Calculated properties

Compound  System  Functional  Remark  Result
diamond cubic silicon  substitutional Mn dopant, charge -1, spin 2, about Cs symmetry, nucleus: Si with 3 Si at 2.33 to 2.36 Å and 1 Mn at 2.47 Å, 2.47 Å from the atom with the most spin  PBEsol on HSE06 geometries  may be spin-contaminated  integrated spin magnetization in the atom's Voronoi volume -0.064 electrons
InGaZnO4 quenched into the amorphous state at 270 K ps⁻¹  Ga atom (bonded to 4 O; to 5 O without the defect; 2.10 Å from the defect) at an O vacancy (charge +2; the missing O was bonded to 1 In and 2 Ga; nearest metals Ga at 2.1 Å, In at 2.2 Å, Ga at 2.4 Å, Zn at 3.0 Å and Ga at 3.0 Å)  HSE06 on r2SCAN geometries  such values missed their lab check; a learned potential made the glass; includes a lasting rearrangement of the glass  ⁷¹Ga QCC (C_Q) -17.8 MHz